Computed values

Si(100)-(2×1), with one H on each dimer atom, etch step (*Si)2(*SiH)SiH + HF(g) + HF(g) → (*Si)2(*SiH)SiF + HF(g) + H2(g) (HF replacing H, with a second HF as the proton's relay), 1.18 nm² cell / r²SCAN+rVV10 / length of the new Si-F bond in the product: 1.61 Å
hydroxylated α-quartz SiO2(0001) (9.7 geminal silanols/nm²), etch step (*O)2SiF2 + FNO(g) → (*O)SiF3 + *ONO (FNO breaking the Si-O back bond), 1.44 nm² cell / r²SCAN+rVV10 / length of the new Si-F bond in the product: 1.58 Å / length of the new O-N bond in the product: 1.53 Å
4H-SiC(0001), with one H on each top Si atom, etch step (*C)3SiF + HF(g) → (*C)2SiF2 + *CH (HF breaking the Si-C back bond), 0.98 nm² cell / r²SCAN+rVV10 (remark: on the hexagonally stacked one of this polytype's two terraces) / length of the new Si-F bond in the product: 1.60 Å / length of the new C-H bond in the product: 1.08 Å
Si0.5Ge0.5(100)-(2×1), with one H on each dimer atom, etch step (*GeH)(*Si)2SiF + HF(g) → (*Si)2SiF2 + *GeH2 (HF breaking the Si-Ge dimer bond), at the Si that starts bonded to F at 1.62, Si at 2.35, Si at 2.36 and Ge at 2.46 Å, whose 2.46 Å bond breaks, 1.22 nm² cell / r²SCAN+rVV10 (remark: one random arrangement of the alloy) / length of the new Si-F bond in the product: 1.60 Å / length of the new Ge-H bond in the product: 1.52 Å
amorphous Si3N4 surface with 4.3 F/nm² and 4.3 NH/nm², etch step (*N)2SiF2 + HF(g) + NH3(g) → (*N)SiF3 + *NH + NH3(g) (HF breaking the Si-N back bond, with NH3 as the proton's relay; once the site has reacted with 1 HF), at the Si that starts bonded to F at 1.58, F at 1.58, N at 1.72 and N at 1.74 Å, whose 1.72 Å bond breaks, 1.16 nm² cell / r²SCAN+rVV10 (remark: its edge-sharing tetrahedra may be unusually reactive; one patch of a glass that a learned potential made; one site of one small amorphous model; the surface is metastable, as it has a lower form) / length of the new Si-F bond in the product: 1.57 Å / length of the new N-H bond in the product: 1.01 Å